Calculated properties

r2SCAN-D4/SMD//B3LYP-D4 with 12 explicit outer waters gives the formation of [Co(C6H5O)(H2O)5]⁺ from [Co(H2O)6]²⁺ and C6H5O⁻ with release of H2O in aqueous solution (ligand, in any protonation state: phenolate) (remark: the same calculation in ωB97M-V/SMD missed its lab check; the method's mean absolute error on like measurements is 1.9 log units) a log10 of the binding constant at 25 °C of 2.5.
DLPNO-CCSD(T)/CBS//B3LYP-D4 plus ωB97M-V/SMD solvation with no outer waters predicts that C4H4NO2⁻ binding to [Cu(H2O)4]⁺ in water to give [Cu(C4H4NO2)(H2O)] with release of 3 H2O (ligand, in any protonation state: succinimidate) (remark: the same calculation in ωB97M-V/SMD missed its lab check; the method's mean absolute error on like measurements is 9.5 log units) has a log10 of the binding constant at 25 °C of 16.6.
PBE0-D3(BJ)/SMD//B3LYP-D4 with no outer waters gives the aqueous equilibrium [VF2(H2O)4]⁺ + F⁻ ⇌ [VF3(H2O)3] + H2O (remark: the same calculation in ωB97M-V/SMD missed its lab check; the method's mean absolute error on like measurements is 8.8 log units) a log10 of the binding constant at 25 °C of 18.9.
ωB97M-V/C-PCM//B3LYP-D4 with no outer waters gives the aqueous equilibrium [Al(H2O)6]³⁺ + C6H6NO6³⁻ ⇌ [Al(C6H6NO6)(H2O)2] + 4 H2O (ligand, in any protonation state: nitrilotriacetate) (remark: the same calculation in ωB97M-V/SMD missed its lab check) a log10 of the binding constant at 25 °C of 64.7.
PBE0-D3(BJ)/SMD//B3LYP-D4 with no outer waters gives the aqueous equilibrium [Au(H2O)4]³⁺ + Cl⁻ ⇌ [AuCl(H2O)3]²⁺ + H2O (remark: the same calculation in ωB97M-V/SMD missed its lab check; the method's mean absolute error on like measurements is 8.8 log units) a log10 of the binding constant at 25 °C of 28.5.
PBE0-D3(BJ)/SMD//B3LYP-D4 with 12 explicit outer waters predicts that the aqueous-phase ligand substitution [Cd(H2O)7]²⁺ + C5H7O2⁻ → [Cd(C5H7O2)(H2O)4]⁺ + 3 H2O (ligand, in any protonation state: acetylacetonate) (remark: the same calculation in ωB97M-V/SMD missed its lab check; the method's mean absolute error on like measurements is 2.2 log units) has a log10 of the binding constant at 25 °C of 8.0.
LC-ωPBE-D3(BJ)/SMD//B3LYP-D4 with no outer waters predicts that the aqueous equilibrium [V(H2O)6]³⁺ + Cl⁻ ⇌ [VCl(H2O)5]²⁺ + H2O (remark: the same calculation in ωB97M-V/SMD missed its lab check; the method's mean absolute error on like measurements is 8.8 log units) has a log10 of the binding constant at 25 °C of 11.7.
LC-ωPBE-D3(BJ)/SMD//B3LYP-D4 with no outer waters gives the displacement of 2 H2O from aqueous [In(H2O)6]³⁺ by one C2H4NO2⁻ anion to form [In(C2H4NO2)(H2O)4]²⁺ (ligand, in any protonation state: acetohydroxamate) (remark: the same calculation in ωB97M-V/SMD missed its lab check; the method's mean absolute error on like measurements is 8.8 log units) a log10 of the binding constant at 25 °C of 23.6.